Simulation summary

1. CaCuOTe (P4/nmm, tetragonal): MS-B86bl formation energy -1.07 eV/atom
2. Nb2Fe3Sn2 (R3m): PET-OMat-S (machine-learned potential) formation energy -0.10 eV/atom
3. Mg2CrTaN4 (P2/m): SevenNet-0 (machine-learned potential) formation energy -0.92 eV/atom
4. Ti2SC MAX phase: PET-MAD-S 1.6 (machine-learned potential) formation energy -1.47 eV/atom